gaseous SbCl3(NMe3), name: trichloro(trimethylamine)antimony by binary-encounter-Bethe (BEB) theory on Hartree-Fock orbitals with an ωB97M-V threshold (remark: not checked against measurements) → electron energy at the ionization cross section maximum 72 eV
amorphous InGaZnO4 with 6.9 OH per nm², band of the Mo-O stretch of O bonded to Mo (one mode per cell) at the reacting site after the step O-MoO2Cl* + H2O → O-MoO2(OH)* + HCl (earlier: MoO2Cl2 binds at O-H and loses Cl as HCl), 1.2 nm² cell by PBEsol (remark: such values missed their lab check in r2SCAN+rVV10; one small patch, and a learned potential made the glass; the product may have lower forms) → harmonic frequency 947 cm⁻¹
three-step thermal ALD of Ru on Ru(10-15) with the pulse sequence Ru(acac)2(CO)2–O2–H2, doses: 10 Pa for 2 s then 100 Pa for 10 s then 100 Pa for 10 s, with 5 s purges, acac: acetylacetonate by a mean-field microkinetic model on r2SCAN+rVV10//rev-vdW-DF2 (worse than guessing on published processes) (remark: this model missed its lab check; every site acts as a step edge in the model; the model has no sink for the precursor's carbon, so any that stays limits growth; no growth of Ru; that may be false, as this functional puts deposition too far uphill; not yet steady) → net per-cycle Ru growth at 100 °C 0.055 atoms/nm²
elementary step SiH3Cl* → SiH3* + Cl* on the Si-terminated (111) surface of NiSi2 at a preadsorbed Si coverage of 15.6 nm⁻², in-plane cell area 1.15 nm² by harmonic transition-state theory on optB88-vdW//rev-vdW-DF2 (remark: the same calculation in rev-vdW-DF2 missed its lab check on clean surfaces' barriers) → log10(k1/s⁻¹), forward step, T = 200 °C 4.3, log10(k1/s⁻¹), forward step, T = 300 °C 5.7, log10(k1/s⁻¹), forward step, T = 400 °C 6.6, log10 of the reaction probability per incident gas molecule at 300 °C -6.4
HfO2:(Al,P) in the polar Pca2₁ phase, on 3.12% and 3.12% of cation sites respectively, σ = 0, Hf30AlPO64 SQS (one configuration), homogeneous P reversal through Pbcm, O anions traversing the metal planes by PBEsol (remark: the same calculation in r2SCAN+rVV10 missed its lab check; a more distorted form of the stress-free polar phase is lower; real films switch at far lower fields) → intrinsic coercive field for forward switching, from the steepest slope of the energy path 32.0 MV/cm, backward-switching intrinsic Ec, from the steepest gradient of the energy–polarization path 33.6 MV/cm
amorphous In-Ga-Zn oxide (In:Ga:Zn = 3:1:2), Zn atom (bonded to 5 O; 3.78 Å from the defect) (the lower in shift of 2 such) at an O vacancy with one H 2.8 Å away (charge -1; as H on metal; the missing O was bonded to 2 In, 1 Ga and 1 Zn; the metals nearest to the vacant site are In at 1.5 Å, In at 2.1 Å, Zn at 2.2 Å, Ga at 2.2 Å and Ga at 3.4 Å) by r²SCAN (remark: not checked against measurements; a learned potential made the glass; metals trap two of the electrons, and in HSE06 such forms are almost never as stable as charge +1; without the cell's charged background, about 0.2 eV higher per unit of positive charge; with the core hole its sign may differ) → initial-state Zn 1s core-level binding energy shift relative to the Zn average in the defect-free film -0.16 eV, initial-state Zn 1s core-level binding energy shift relative to the same atom in the defect-free structure 0.06 eV
the aqueous oxidation of the Si-Si bond of SiF-Si at a corner of a ten-atom cage cut from silicon and capped with H, as on a (111) face (a cluster model of silicon) by H2O2 with HCl, 3 further explicit waters, etchant at 1 mol/L, its parts already together, multistep oxidation by r2SCAN-D4/SMD//B3LYP-D4 (remark: this method missed its lab check; in ωB97M-V/SMD it lies below a neighboring minimum, so is no barrier from that side) → G(TS1) − G(separated reactants) for Si–O bond formation with H transfer at 25 °C 78.3 kJ mol⁻¹
hydroxylated α-cristobalite SiO2(101) with 4.9 single silanols per nm², reaction O-SiH2(NHtBu)* + OH → O-SiH2(OH)* + NHtBu (ligand's substitution by a radical; following O-H* + SiH2(NHtBu)2 → O-SiH2(NHtBu)* + tBuNH2; the grafted Si is bonded to one O of the surface), A = 1.63 nm² per surface cell by RPBE//r2SCAN+rVV10 (remark: not checked against measurements) → E_rxn (separated products vs. separated reactants) -1.32 eV, E(separated products, best site found) − E(separated reactants) -1.54 eV, pre-desorption reaction energy, from separated reactants to adsorbed products -1.53 eV, E_des of the gaseous product 0.21 eV
first intermediate in the aqueous cleavage of the Si-O bond of Si(OSiH3)(OH)2-OSiH3 (a cluster model of SiO2) by water, 4 further explicit waters, in pure water, associative path; at this point: adduct by B3LYP-D4/C-PCM → Si-O bond distance (bond to the leaving group) 1.726 Å
amorphous In-Ga-Zn-O (In:Ga:Zn = 3:1:1), O atom (neighbours Zn at 1.89 Å (which has 4 O), Zn at 1.94 Å (3 O), In at 2.05 Å (4 O); 2.42 Å from the defect) at an O vacancy holding one H (charge +1; as H on metal; the missing O was bonded to 2 In and 2 Zn; nearest metals Zn at 1.9 Å, Zn at 1.9 Å, In at 2.1 Å, In at 2.5 Å and Zn at 3.7 Å) by LAK on r2SCAN geometries (remark: such values missed their lab check; a learned potential made the glass) → nuclear quadrupole coupling constant C_Q of ¹⁷O 4.91 MHz, asymmetry parameter of the nuclear quadrupole interaction 0.72
amorphous In-Ga-Zn-O (In:Ga:Zn = 1:3:2), Zn atom (bonded to 4 O; 3.45 Å from the defect) at interstitial H (charge -1; as H on metal; nearest metals Ga at 1.6 Å, Zn at 1.8 Å, Ga at 3.1 Å, In at 3.2 Å and Ga at 3.3 Å) by LAK on r2SCAN geometries (remark: such values missed their lab check; a learned potential made the glass; usually not the lowest form at this charge) → C_Q(⁶⁷Zn) -21.5 MHz
amorphous In-Zn oxide (In:Zn = 5:1), O atom (bonded to 4 In at 2.10 to 2.43 Å), defect-free, quenched sample 3 by r2SCAN with semicore states (remark: such values missed their lab check; a learned potential made the glass) → nuclear quadrupole coupling constant C_Q of ¹⁷O 4.82 MHz
HfZrO4 in Pc, No. 7, vacancy–strontium defect pair (V(O)–Sr(Hf)), polar orthorhombic phase, Hf and Zr in alternate (001) planes, charge +1, spin 1/2, on the O site with 2 Hf and 1 Zr at a mean 2.11 Å, about C1 symmetry, nucleus: Hf with 7 O at 2.09 to 2.23 Å, 3.81 Å from the atom with the most spin by DD-PBE0 on HSE06 geometries (remark: this charge is never the stable one) → Voronoi spin population of the atom 0.000 electrons
added K atom in a-Y2O3, q = +1 e, Fermi level in mid-gap, arithmetic mean over the global-minimum sites of the cells by DD-PBE0 on r2SCAN geometries (remark: not checked against measurements; a learned potential made the glass; the glass settled further in some cells) → dissolution energy with respect to a free K atom -1.07 eV
H_i in a-In-Ga-Sn-O (In:Ga:Sn = 4:1:1), sample-averaged by DD-PBE0 (remark: a learned potential made the glass; not checked against measurements) → E_CBM − ε(+1/-1) for the lowest-energy site at each q (hydride only at q = -1) -1.01 eV
cubic Y2O3, copper dopant on an yttrium site (Cu(Y)), Y sublattice position coordinated by 6 O atoms, mean separation 2.28 Å, total spin magnetization 1 μB (charge state +1), 2 μB (charge state 0), metastable state of the 0 defect by DD-r2SCAN + one-dimensional multiphonon theory with HSE06 coupling (remark: the host also self-traps holes; from an extrapolated curve; such values missed their lab check badly, and real capture can be far faster) → hole capture cross section by direct multiphonon emission at 300 K for the defect in charge state 0 5.5e-16 cm²